According to r2SCAN, S replacing P in MgPt5P (space group P4/mmm, no. 123) (1 in 4) has a lattice constant a of 3.916 Å, a lattice constant c of 6.957 Å, a mean distance from the doped site to its 8 nearest neighbours of 2.457 Å and a change in volume per atom of 0.307 %.
At the r2SCAN level, F replacing O in Mg2ZrO4 (space group I41/amd, no. 141) (1 in 16) shows a lattice constant a of 6.133 Å, a lattice constant c of 8.676 Å, a mean distance from the doped site to its 4 nearest neighbours of 2.215 Å and a change in volume per atom of 1.421 %.
According to HSE06, ordered K0.5Rb0.5CaAs (space group P4mm, no. 99) has a lattice constant a of 5.138 Å, a lattice constant c of 7.837 Å, a density of 2.846 g/cm³, a mean distance to the nearest neighbour of 3.114 Å and a mean distance from K to its 14 nearest neighbours of 3.975 Å.
According to r2SCAN, Mo replacing Ta (site 1 of 3) in TiTa3Nb2C3 (space group P3m1, no. 156) (1 in 12) has a lattice constant a of 3.102 Å, a lattice constant c of 14.81 Å, a mean distance from the doped site to its 3 nearest neighbours of 2.151 Å and a change in volume per atom of -0.477 %.
At the r2SCAN level, La4As2SbBi (space group P2/m, no. 10) shows a lattice constant a of 7.821 Å, a lattice constant b of 4.516 Å and a lattice constant c of 7.878 Å.
According to r2SCAN, Ag replacing Pd in Pd2In3 (space group P-3m1, no. 164) (1 in 12) has a lattice constant a of 4.562 Å, a lattice constant c of 5.583 Å, a mean distance from the doped site to its 11 nearest neighbours of 2.928 Å and a change in volume per atom of 0.779 %.
According to r2SCAN, Hf replacing Zr in L12 ZrAl3 (1 in 8) has a lattice constant a of 4.080 Å, a mean distance from the doped site to its 12 nearest neighbours of 2.876 Å and a change in volume per atom of -0.230 %.
At the r2SCAN level, CuInGe2O6 (space group R3, no. 146) shows a lattice constant a of 5.159 Å and a lattice constant c of 13.18 Å.
At the r2SCAN level, Ag replacing Rh in MgRh2NiC (space group P4/mmm, no. 123) (1 in 12) shows a lattice constant a of 4.070 Å, a lattice constant c of 3.761 Å, a mean distance from the doped site to its 2 nearest neighbours of 2.120 Å and a change in volume per atom of 1.209 %.
According to PBEsol, Cl replacing O (site 1 of 2) in LaCoO3 (space group Pnma, no. 62) (4.17% Cl) has a lattice constant a of 5.389 Å, a lattice constant b of 7.703 Å, a lattice constant c of 5.439 Å, a mean distance from the doped site to its 2 nearest neighbours of 2.147 Å and a change in volume per atom of 4.132 %.
At the PBEsol level, Co replacing Fe in Fe3GaSi2 (space group P6/mmm, no. 191) (5.56% Co) shows a lattice constant a of 4.891 Å, a lattice constant c of 3.768 Å, a mean distance from the doped site to its 10 nearest neighbours of 2.406 Å and a change in volume per atom of -0.214 %.
According to r2SCAN, Sc replacing Ti in ordered Hf0.5Ti0.5Zn (space group P4/mmm, no. 123) (1 in 8) has a lattice constant a of 3.211 Å, a lattice constant c of 6.435 Å, a mean distance from the doped site to its 8 nearest neighbours of 2.748 Å and a change in volume per atom of 1.116 %.
According to r2SCAN, La replacing Ca in BaCaMg (space group C2/m, no. 12) (1 in 12) has a lattice constant a of 12.23 Å, a lattice constant b of 7.111 Å, a lattice constant c of 7.458 Å, a mean distance from the doped site to its 12 nearest neighbours of 3.864 Å and a change in volume per atom of -0.323 %.
At the r2SCAN level, C replacing B in ZrCo2BSi (space group I4mm, no. 107) (1 in 5) shows a lattice constant a of 3.593 Å, a lattice constant c of 8.987 Å, a mean distance from the doped site to its 5 nearest neighbours of 2.048 Å and a change in volume per atom of -0.824 %.
At the r2SCAN level, W replacing Ti in TiNbAlC (space group P-3m1, no. 164) (1 in 8) shows a lattice constant a of 3.076 Å, a lattice constant c of 13.79 Å, a mean distance from the doped site to its 3 nearest neighbours of 2.103 Å and a change in volume per atom of -0.683 %.
At the r2SCAN level, In5N2As2Sb (space group R3m, no. 160) shows a lattice constant a of 4.040 Å, a lattice constant c of 51.08 Å, a density of 6.029 g/cm³, a mean distance to the nearest neighbour of 2.382 Å and a shortest distance between two atoms of 2.137 Å.